First-principles data

In on Hf's site next to Si on Hf's site in monoclinic HfO2 in P21/c (charge -1, C1 symmetry, local vibrational mode: the highest of 2, mainly a stretch of O-Si) was studied in r²SCAN (remark: its lab check passed, but had no case like this), where its ²⁸Si→³⁰Si isotope shift of the harmonic frequency for the defect's Si atom equals -5.5 cm^-1 and its change in harmonic vibrational frequency on ¹⁸O labelling of one ¹⁶O lying 1.63 Å from the Si of the defect equals -40.2 cm^-1.
Within r²SCAN, a carbon atom occupying a nitrogen lattice site paired with a carbon atom occupying a silicon lattice site (CN–CSi) in beta-Si3N4 (charge +1, C1 symmetry, local vibrational mode: the 2nd highest of 4, in a phonon gap) (remark: its lab check passed, but had no case like this; the structure may be metastable in r2SCAN) is found to have a harmonic vibrational frequency shift on substituting ¹³C for both ¹²C atoms of the defect of -7.3 cm^-1.
Interstitial boron (B_{i}) in α-quartz SiO2 (charge +1, C1 symmetry, local vibrational mode: the 2nd highest of 3) was studied in r²SCAN (remark: its lab check passed, but had no case like this; the structure may be metastable in r2SCAN), where its change in harmonic wavenumber when the defect's boron-11 atom is replaced by boron-10 equals 16.9 cm^-1.
Within r²SCAN, substitutional zinc paired with interstitial fluorine (Zn_{Si}–F_{i}) in diamond cubic Si (charge -1, C1 symmetry, local vibrational mode: the only one, mainly a stretch of Si-F) is found to have a Δω_harm (²⁸Si→³⁰Si, one Si at 1.63 Å from defect F) of -9.2 cm^-1.
Within r²SCAN, silicon on the carbon site paired with a vacancy on the carbon sublattice (SiC–VC) in 4H-SiC (4H polytype, charge +2, C1 symmetry, local vibrational mode: the highest of 2, in a phonon gap) (remark: its lab check passed, but had no case like this) is found to have a ²⁸Si→³⁰Si isotope shift of the harmonic frequency for the defect's Si atom of -9.9 cm^-1.
A silicon atom occupying an indium lattice site (SiIn) in bixbyite In2O3 in Ia-3 (charge +1, S6 symmetry, local vibrational mode: the 3rd highest of 3 found about its light atoms, mostly of atoms other than the defect's Si, 2-fold degenerate, in a phonon gap) was studied in r²SCAN (remark: its lab check passed, but had no case like this; further local modes may be missing; may lie within the host's longitudinal optical band), where its ²⁸Si→³⁰Si isotope shift of the harmonic frequency for the defect's Si atom equals -0.6 cm^-1.
Interstitial H next to interstitial H in wurtzite GaN in P63mc (charge 0, C3v symmetry, local vibrational mode: the highest of 3, mainly a stretch of H-H) was studied in r²SCAN, where its harmonic isotopic wavenumber shift for H → D substitution at both H sites of the defect equals -1296.3 cm^-1 and its ν(H)/ν(D) (harmonic, H → D at both defect H atoms) equals 1.414.
Within r²SCAN, a silicon atom occupying a zirconium lattice site paired with interstitial hydrogen (Si_{Zr}–H_{i}) in m-ZrO2 (charge -1, C1 symmetry, local vibrational mode: the 2nd highest of 6, a bend or wag of H across its bond to Si) (remark: its lab check passed, but had no case like this) is found to have a ²⁸Si→³⁰Si isotope shift of the harmonic frequency for the defect's Si atom of -2.9 cm^-1 and a change in harmonic vibrational frequency on ¹⁸O labelling of one ¹⁶O lying 1.63 Å from the Si of the defect of -9.3 cm^-1.
An yttrium atom occupying a zirconium lattice site paired with interstitial hydrogen (Y_{Zr}–H_{i}) in ZrHfO4 in Pc (polar orthorhombic phase, Hf and Zr in alternate (001) planes, charge 0, C1 symmetry, local vibrational mode: the highest of 3, mainly a stretch of O-H) was studied in r²SCAN, where its Δω_harm (H→D at the defect) equals -974.9 cm^-1, its harmonic H/D frequency ratio with the defect's H replaced by D equals 1.375 and its change in harmonic vibrational frequency on ¹⁸O labelling of one ¹⁶O lying 0.97 Å from the H of the defect equals -11.2 cm^-1.
C on Al's site next to C on O's site in alpha-Al2O3 in R-3c (charge -1, C1 symmetry, local vibrational mode: the 3rd highest of 3) was studied in r²SCAN (remark: its lab check passed, but had no case like this; may lie within the host's longitudinal optical band), where its harmonic vibrational frequency shift on substituting ¹³C for both ¹²C atoms of the defect equals -9.2 cm^-1.